Simulation summary

At the DFT (r2SCAN) level, the (310) surface of Lu2CdO4 (Fd-3m) shows a γ_surf of 1.44 J m-2.